When Al$_{2}$GeO$_{5}$ (space group #15) is calculated with DFT (r2SCAN), the G is 138 GPa and the modulus of elasticity in tension is 347 GPa. When BaCaFeN$_{2}$ (space group #12) is calculated with DFT (r2SCAN), the density is 4.41 g/cm^3, the energy above the convex hull of competing phases is 21 meV/atom and the cohesive energy of the solid is 4.43 eV/atom. When RbAgC$_{2}$ (space group #187) is calculated with DD-RSH-CAM with spin-orbit coupling, the offset of the lowest direct gap above the band gap calculated with DD-RSH-CAM is 0.00 eV. When MnFePd$_{2}$ (space group #123) is calculated with DFT (r2SCAN), the atomic volume is 14 Å3/atom. We ran DFT (r2SCAN) on Er5Ru2Zn2 (space group I4/mmm) (remark: 4f moments left out; the magnetic order is undecided) and found that its largest local moment is 0.09 μB, its net magnetization is 0.03 T, its unsigned degree of spin polarisation at E$_{F}$ is 1 % and its energy of the lowest non-ferromagnetic order relative to the ferromagnetic state is 4 meV per magnetic atom. When NiFeF$_{5}$ (space group #12) is calculated with DFT (r2SCAN), the atomic volume is 12 Å3/atom. When MgAl$_{2}$Te$_{4}$ (space group #82) is calculated with DFT (r2SCAN), the density is 4.24 g/cm^3 and the cohesive energy of the solid is 3.28 eV/atom. When Ba$_{2}$La$_{2}$Cu$_{2}$ZnSiO$_{10}$ (space group #41) is calculated with DFT (r2SCAN), the total magnetic moment per atom is 0.0 μ_B/atom. We ran r2SCAN+U on double perovskite Mn$_{2}$CrSbO$_{6}$ and found that its density is 5.92 g/cm^3 and its energy above the convex hull of competing phases is 25 meV/atom. When AuBrTe2 (space group Cmcm) is calculated with r2SCAN+rVV10, the total magnetic moment per atom is 0.0 μ_B/atom. When Pd$_{2}$CuSi (space group #63) is calculated with DFT (r2SCAN), the ΔH$_{f}$ is -0.4 eV/atom. When RbAgS (space group #194) is calculated with r2SCAN+rVV10, the ΔH$_{f}$ is -0.8 eV/atom. When Zr$_{3}$Ni$_{2}$RhAl$_{3}$ (space group #189) is calculated with DFT (r2SCAN), the G is 58 GPa and the modulus of elasticity in tension is 154 GPa. When PbMgO3 (space group R-3) is calculated with r2SCANh, the theoretical E$_{g}$^dir is 2.60 eV, the density is 7.71 g/cm^3 and the energy above the convex hull of competing phases is 20 meV/atom. When NbVF$_{6}$ (space group #14) is calculated with r2SCAN+rVV10, the atomic volume is 14 Å3/atom. We ran r2SCAN+rVV10 on CsSbB$_{2}$O$_{6}$ (space group #9) and found that its ΔH$_{f}$ is -2.2 eV/atom.